Simulation summary

We ran PBEsol on HSE06 geometries on the N_O–Hf_Y center in bixbyite Y2O3 (charge +1, spin 1/2, on the Y site with 6 O at a mean 2.28 Å, about C1 symmetry, nucleus: Y with 5 O at 2.24 to 2.33 Å and 1 N at 2.40 Å, 2.4 Å from the atom with the most spin) (remark: the isotropic part lacks core polarization) and found that its isotropic hyperfine constant a of yttrium-89 is 4.92 MHz and its ⁸⁹Y uniaxial hyperfine constant (A∥ − a_iso)/2 is -0.30 MHz.

We ran PBEsol on HSE06 geometries on the Y_Ge–F_O center in hexagonal GeO2 (charge -1, spin 1/2, about C1 symmetry, nucleus: Y with 3 O at 2.06 to 2.09 Å and 1 F at 2.16 Å, part of the defect, 3.11 Å from the atom with the most spin) (remark: this charge is never the stable one; the isotropic part lacks core polarization) and found that its isotropic hyperfine constant a of yttrium-89 is -24.0 MHz and its ⁸⁹Y uniaxial hyperfine constant (A∥ − a_iso)/2 is -2.43 MHz.